Calculated properties

Formula & Space group & Theory & Remark & net spin moment [Bohr magnetons per atom] \\
\hline
tetragonal zirconium oxysulfide & P4/nmm & GGA-PBE & - & 0.0 \\
Fe2TiS4 & C2/m & r²SCAN & - & 0.0 \\
FeCoSi & P-3m1 & GGA-PBE & - & 1.0 \\
Tm2S3 & R-3c & GGA-PBE & 4f moments left out & 0.0 \\